Computed values

Formula  Space group  Case  Functional  Remark  Result
Al₈IrRh₅  P2/m  +1.5% (001) biaxial strain  r2SCAN  -  density of states within about 0.4 eV of the Fermi level 0.411 states/eV per atom; mean in-plane stress, positive in tension 4.313 GPa
KHf2PbO6  C2/c  on the lattice of KTi2PbO6  PBEsol  -  density of states within about 0.4 eV of the Fermi level 0.189 states/eV per atom
UGeO4  I41/amd  -  EV93  doubtful  density of states within about 0.4 eV of the Fermi level 0.567 states/eV per atom; spin polarisation near the Fermi level 99.36 %
MoNbS₈W₂  Pmm2  +3.6% shear, axes [001] and [100]  rev-vdW-DF2  -  density of states within about 0.4 eV of the Fermi level 0.299 states/eV per atom; energy relative to the unstrained cell 5.988 meV/atom; shear stress 2.960 GPa
La2CoIr3B4C2  C222  -  r2SCAN  -  density of states within about 0.4 eV of the Fermi level 0.534 states/eV per atom
Co₂Hf₃Ni₂Si₅  Pmm2  P = 12 GPa  r2SCAN  -  density of states within about 0.4 eV of the Fermi level 0.533 states/eV per atom
O₈S₂TlV  C2/m  -  LDA  -  density of states within about 0.4 eV of the Fermi level 0.288 states/eV per atom; spin polarisation near the Fermi level 100 %; largest spin moment on one atom 1.826 μB
Cd₃S₃Se₄Zn₄  R3m  -  PBEsol  doubtful  density of states within about 0.4 eV of the Fermi level 0.265 states/eV per atom
Cr₅NiSe₈  P2/m  at the lattice parameters of Cr₅NiS₈  r2SCAN  doubtful  density of states within about 0.4 eV of the Fermi level 0.200 states/eV per atom; spin polarisation near the Fermi level 76.11 %; largest spin moment on one atom 3.224 μB
Ti3Se5  C2/c  +3.6% uniaxial strain along [010]  vdW-DF-C09  -  density of states within about 0.4 eV of the Fermi level 0.736 states/eV per atom
Mo₆Pt₇  R3̄m  -  AM05  -  density of states within about 0.4 eV of the Fermi level 0.888 states/eV per atom
ordered GeAs₀.₅P₀.₅  Amm2  -  MS2  -  density of states within about 0.4 eV of the Fermi level 0.224 states/eV per atom
Ga2Sn4BiAs  Aem2  -  PBEsol  -  density of states within about 0.4 eV of the Fermi level 0.174 states/eV per atom
Sn3Ge7C6  R3m  -  PBEsol  -  density of states within about 0.4 eV of the Fermi level 0.153 states/eV per atom
ordered V₆MoSi₀.₅Ge₀.₅  Fm3̄  -  r2SCAN  -  density of states within about 0.4 eV of the Fermi level 0.886 states/eV per atom
GeScTe₄  Cmc2₁  -  rev-vdW-DF2  -  density of states within about 0.4 eV of the Fermi level 0.445 states/eV per atom